DFT results

compound; space group; functional; mean plasma frequency [eV]
Ni₃Ga₄; Ia3̄d; r2SCAN, from the Fermi surface; 3.22
ε-Cu3Sn; Pmmn; r2SCAN, from the Fermi surface; 7.43
gamma′-Cu₃Al; -; r2SCAN, from the Fermi surface; 8.05
aurostibite (gold diantimonide); -; r2SCAN, from the Fermi surface; 4.88
B2 ruthenium aluminide; -; r2SCAN, from the Fermi surface; 8.03
KBa₃Hf₂Nb₂O₁₂; P4/mmm; r2SCAN+rVV10, from the Fermi surface; 2.07
Cu₅Si₃; Pbam; r2SCAN, from the Fermi surface; 6.36
TaS3; P21/m; r2SCAN+rVV10, from the Fermi surface; 5.15
LiMgTiWO₆; R3; r2SCAN+rVV10, from the Fermi surface; 2.02
ScHf₃N₄; Pm3̄m; r2SCAN, from the Fermi surface; 8.02
BiSnSe2; P4/mmm; r2SCAN+rVV10, from the Fermi surface; 5.44
RbPd₂P₂; C2/c; r2SCAN, from the Fermi surface; 3.36